compound, symmetry, case, theory, remark, effective mass of electrons [m_0], experiment
CdPb₄Te₅, I4/mmm, -, DFT (r2SCAN), -, 0.17, -
C₆H₁₂N₂PdS₄, P-1, pressure: 3 GPa, rVV10, doubtful, 4.77, -
C₄H₁₀S, P1, -, rVV10, -, 1.02, -
La₂CCl₂, P-3m1, lattice fixed to that of Gd₂CCl₂, HSE06+D3(BJ), -, 0.43, -
TiGeO₄, Cmmm, -, DFT-PBEsol, -, 0.55, -
PbBr2, R-3m, -, DFT (r2SCAN), -, 0.45, -
Ga₃AlPAs₃, P3m1, -1% (10-10) biaxial strain, r2SCAN+D3(BJ), -, 0.17, -
BiInF₆, P-3, -, DFT-PBEsol, -, 0.78, -
AsSCl, P-1, -, vdW-DF, -, 0.57, -
B₂S₂O₉, C2, +1.5% (001) biaxial strain, r2SCAN+rVV10, -, 0.61, -
HgMg₃S₂Te₂, R3m, -, DFT-PBEsol, doubtful: the gap is so narrow that the bands may be inverted, 0.07, -
AlB₆P₇, R3, -, DFT (r2SCAN), -, 0.33, -
Ca₂CdO₃, C2/c, -, DFT (r2SCAN), -, 0.34, -
InGa₂Sc₃N₆, Amm2, +2% (001) biaxial strain, DFT-PBEsol, doubtful: the gap is so narrow that the bands may be inverted, 0.08, -
MgNiSn₂O₆, R3, -, DFT (r2SCAN), -, 0.30, -
YOI, R-3m, +1.2% (0001) biaxial strain, r2SCAN+D3(BJ), -, 1.24, -
BaAgAlF₆, P312, pressure: 6 GPa, DFT (LDA), -, 0.58, -
Cs₂InSb, P2₁/m, under uniaxial strain of +0.5% in the [010] direction, hybrid DFT (HSE06), doubtful, 0.62, -
KAlO2, Pbca, -, hybrid DFT (HSE06), -, 0.43, -
chalcopyrite-type CuPN₂, -, "+1.6% biaxial strain in (100), no Poisson relaxation", DFT-PBEsol, -, 0.41, -
C₂₆H₁₆O₂, P2₁/c, +1% (010) biaxial strain, rVV10, -, 1.49, -
β-cristobalite SiO₂, I-42d, -, DFT (LDA), -, 1.88, "SiO2 (amorphous): electron mass = 0.5 m_e (film, tunnelling effective mass, thermally grown thin oxide, Fowler-Nordheim tunnelling)"
SrPb2Hf3O9, Cmmm, -, DFT-PBEsol, -, 0.55, -
MgSiO₃ ilmenite, -, under uniaxial strain of -3% in the [1-100] direction, AK13, -, 0.48, -
AgCuAl₂S₄, I-42m, +1.5% (001) biaxial strain, WC, -, 0.21, -
Cs3TcO4, I-42m, -, hybrid DFT (HSE06), -, 1.02, -
AlSnSb, P-3m1, -, DFT (r2SCAN), -, 0.18, -
Sb2S7, P-1, -, rev-vdW-DF2, -, 0.63, -
Cd₃Zn₅Te₈, R3m, -, MS-PBEl, -, 0.08, -
SrAu₂Se₂, C2/c, -, WC, -, 0.28, -
Zr4PdPtNi2Si4, Pm, -, hybrid DFT (HSE06), -, 0.71, -
C₂₆H₈Cl₂F₁₄N₂O₄, P-1, -, rVV10, doubtful: two programs disagree under rVV10, 2.26, -